DFT results

compound & space group & system & method & remark & result \\
\hline
InP$_{3}$ & R$\bar{3}$m & r2SCAN-optimized geometry & DFT (r2SCAN) & - & mean Fermi velocity 5.54 ×10⁵ m/s \\
amorphous phase of In-Ga-Zn-O with 3:2:1 cation stoichiometry & - & Ga atom (neighbours O at 1.80, 1.89 and 1.90 Å; nearest metal Zn at 2.66 Å; 1.83 Å from the defect) with the most spin in its sphere at an O vacancy holding one H (charge 0; as H on metal; the missing O was bonded to 1 Ga and 3 Zn; nearest metals Zn at 1.7 Å, Ga at 1.8 Å, Zn at 2.0 Å, In at 3.2 Å and Ga at 3.5 Å) & LAK on r2SCAN geometries & a learned potential made the glass; this form is never the stable one in HSE06 & net s spin on the atom (in its PAW sphere) 0.089 electrons; net p spin on the atom (in its PAW sphere) 0.113 electrons; net d spin on the atom (in its PAW sphere) 0.009 electrons \\
p(2×1)-O/Mo(110) (0.5 ML, threefold hollow) & - & C atom (bonded to O and Co, and to 3 Mo of the surface; one of 2 alike) of intact adsorbed CoCp(CO)2, coverage = 0.89/nm2 & r2SCAN on r2SCAN+rVV10 geometries & - & Bader charge of C (ground state) 0.05 e; Bader charge of C (with the core hole, counting its charge) -0.56 e; adsorbate's gain of Bader electrons with the core hole (which overstates the charge transfer) 1.06; range of the initial-state C 1s shifts over the like atoms (highest less lowest) 0.20 eV \\
Pd on Pt's site beside a vacancy of Se in free-standing monolayer 1T-PtSe2 & - & - & r2SCAN+rVV10 & not checked against measurements & formation energy when neutral (from fcc Pd, fcc Pt and solid Se) 2.26 eV \\
TiN & Fm$\bar{3}$m & freestanding 1.1 nm thick membrane with (111) surface orientation, made, 9 atomic layers, symmetric Ti termination & DFT (r2SCAN) & not checked against measurements; magnetic here, unlike the bulk, perhaps spuriously & excess energy over the bulk crystal (0 K, surplus atoms referred to Ti metal) 0.203 eV/atom; excess energy per nominal surface area (0 K, surplus atoms referred to Ti metal) 1.89 J/m² \\
diamond cubic Si & - & Ga$_{Si}$–In$_{Si}$ pair, charge -1, spin 1/2, about C3v symmetry, nucleus: Si with 4 Si at 2.35 to 2.36 Å, 5.78 Å from the atom with the most spin, mean of 3 alike & DD-PBE0 on HSE06 geometries & - & net spin on the atom (in its Voronoi cell) 0.015 electrons \\
SiO$_{2}$ & P3$_{1}$21 & alpha-quartz form, [2$\bar{1}$$\bar{1}$3] tensile test, cell otherwise relaxed & DFT (r2SCAN) & the indices depend on the axes' setting, which may be turned 180° about c from the usual one & Young's modulus (at small strain) 101 GPa \\
bare Ir(111) slab & - & Cl atom (in Cl3Sn; bonded to Sn, and to Ir of the surface; one of 3 alike) of reacted SnCl4 (split into Cl3Sn (on Ir) and Cl (on Ir)), coverage = 0.98/nm2 & RPBE ΔSCF on r2SCAN+rVV10 geometries & its lab check passed, but had no case like this; other products may be lower & core-level Cl 2p3/2 binding energy (from the Fermi level, calibrated to one measured line) 197.78 eV \\
a-InGaZnO$_{4}$ (cooling rate 3 K/ps) & - & O atom (bonded to 2 In and 1 Zn; 2.87 Å from the defect) at an O vacancy holding two H (charge 0; as two H on metals; the missing O was bonded to 3 Ga; nearest metals Ga at 1.6 Å, Ga at 2.1 Å, Ga at 2.8 Å, Ga at 2.9 Å and Zn at 3.3 Å) & LAK on r2SCAN geometries & such values missed their lab check; a learned potential made the glass; includes a lasting rearrangement of the glass & quadrupole coupling C_Q of ¹⁷O 4.17 MHz \\
gas-phase reaction SnMe3(NCO) → SnMe3 + NCO & - & - & CCSD(T)//PBE0-D3(BJ) & not checked against measurements & bond dissociation enthalpy at 298 K 409.7 kJ/mol \\
4H-SiC & - & Co$_{i}$ defect, spin magnetic moments of 1 and 0 μB in charge states 0 and -1, respectively & hybrid DFT (HSE06) & one charge is never the lowest (negative U) & transition level above valence band (0/-1) 2.04 eV; transition level below conduction band (0/-1) 1.10 eV \\
atomic fluorine overlayer on the ruthenium (0001) surface & - & lateral cell area: 1.02 nm² & rev-vdW-DF2 & at best metastable in rev-vdW-DF2; a forced packing, past saturation & mean formation energy per adsorbate (21.6 per nm², against F2(g)) -1.91 eV \\